Simulation summary

When cubic spinel zinc indate is calculated with PBEsol+D3, the G$_H$ is 59.38 GPa, the Young's modulus (Voigt–Reuss–Hill average) is 158.0 GPa, the elastic stiffness c11 is 218.4 GPa, the elastic stiffness c12 is 123.7 GPa and the elastic stiffness c44 is 69.08 GPa.

When ordered WNbGe$_{0.5}$Si$_{3.5}$ (Pm, monoclinic) is calculated with MACE-MPA-0 (machine-learned potential), the G$_H$ is 150.7 GPa and the Young's modulus (Voigt–Reuss–Hill average) is 370.9 GPa.

When Na2Nb4O11 (C2/m) is calculated with GGA-PBEsol, the G$_H$ is 23.18 GPa, the Young's modulus (Voigt–Reuss–Hill average) is 61.19 GPa, the ν$_H$ is 0.320, the longitudinal sound velocity v$_l$ (polycrystalline) is 4.686 km s⁻¹ and the shear sound speed (polycrystalline) is 2.412 km s⁻¹.

We ran PET-MAD-S 1.6 (machine-learned potential) on Hf$_3$Ca$_3$Si$_2$C$_2$ (P$\bar{4}$m2, tetragonal) and found that its G$_H$ is 68.36 GPa, its Young's modulus (Voigt–Reuss–Hill average) is 166.1 GPa, its elastic stiffness c11 is 205.8 GPa, its elastic stiffness c12 is 44.52 GPa, its elastic stiffness c13 is 40.53 GPa and its elastic stiffness c33 is 211.6 GPa.

When CdInAlO$_4$ (cadmium indium aluminum oxide) (R3m, rhombohedral) is calculated with MACE-MPA-0+D3(BJ) (machine-learned potential), the G$_H$ is 38.96 GPa, the Young's modulus (Voigt–Reuss–Hill average) is 107.6 GPa, the elastic stiffness c11 is 204.9 GPa, the elastic stiffness c12 is 110.8 GPa, the elastic stiffness c13 is 113.3 GPa and the elastic stiffness c33 is 289.4 GPa.

We ran LDA on zinc-blende AlP (F-43m) and found that its G$_H$ is 49.35 GPa, its Young's modulus (Voigt–Reuss–Hill average) is 124.9 GPa, its elastic stiffness c11 is 133.3 GPa, its elastic stiffness c12 is 66.38 GPa and its elastic stiffness c44 is 64.01 GPa.

We ran GGA-PBEsol on YAlO3 (R32) and found that its G$_H$ is 78.44 GPa, its Young's modulus (Voigt–Reuss–Hill average) is 205.8 GPa, its elastic stiffness c11 is 323.7 GPa, its elastic stiffness c12 is 154.6 GPa and its elastic stiffness c13 is 122.7 GPa.

When Li2PdAl (F-43m) (on the lattice of Li2AgAl) is calculated with PET-MAD-S 1.6 (machine-learned potential), the G$_H$ is 22.58 GPa, the Young's modulus (Voigt–Reuss–Hill average) is 58.01 GPa, the elastic stiffness c11 is 61.82 GPa, the elastic stiffness c12 is 36.38 GPa, the elastic stiffness c44 is 33.14 GPa and the ν$_H$ is 0.284.